Calculated properties

We ran PBE0-D3(BJ)//ωB97X-D3(BJ) on the gas-phase dissociative electron attachment e⁻ + Ti(NHtBu)(OMe)3 → Ti(OMe)3 + NHtBu⁻ (remark: not checked against measurements) and found that its Eth (thermochemical, 0 K) is 2.56 eV. We ran ωB97M-V//ωB97X-D3(BJ) on the gas-phase dissociative ionization e⁻ + Cu(Me-amd)2 → Cu(Me-amd)⁺ + Me-amd + 2 e⁻ (Me-amd: N,N'-dimethylacetamidinato) (remark: not checked against measurements) and found that its Eth (thermochemical, 0 K) is 9.60 eV.